Simulation summary

compound; system; functional; remark; result
Ga-doped m-ZrO2 (P21/c), 6.25 cat% Ga, with 1.56% compensating O vacancies; stress-free, one quasi-random Zr30Ga2O63 cell; HSE06 hybrid DFT; -; "mean static permittivity (at fixed strain) 18.9; lowest principal static permittivity (at fixed strain) 16.2; middle principal static permittivity (at fixed strain) 19.5; highest principal static permittivity (at fixed strain) 21.1"
polar orthorhombic (Pca21) HfO2 with Sr on 3.12% of the cation sites and compensating vacancies on 1.56% of the O sites; (001) film at -3% biaxial strain, one quasi-random Hf31SrO63 cell; r2SCAN meta-GGA; not checked against measurements; "mean static permittivity (at fixed strain) 19.6; static permittivity normal to the film (at fixed strain) 21.6; mean optical permittivity 4.69; static permittivity along the long axis a (at fixed strain) 17.5; static permittivity along b (at fixed strain) 19.9; static permittivity along the polar axis c (at fixed strain) 21.6"